Q: What does r2SCAN+rVV10 give for a 180° domain wall on the (010) plane of Pca2_1 HfO<sub>2</sub> (with the tetragonal pattern reversed and the polar layers shifted by half a cell, strained across the polar axis by 0% along a and -3% along b)?
A: The mean bond length of Hf (inside a domain) is 2.131 Å, the mean bond length of Hf (at the wall) is 2.132 Å and the mean bond length of Hf (at the moving wall's transition state) is 2.177 Å.